## Zn2GeSiN4 in Pc, -0.5% uniaxial strain along [001]
GGA-PBE results
computed direct gap Eg,dir: 2.617 eV

## Sn2GeSi in No. 156, (0001) biaxial strain, ε = -0.75%
GFN1-xTB (tight binding) results
E(ε) − E(0): 1.092 meV atom⁻¹
⟨σ∥⟩ (tension positive): -0.848 GPa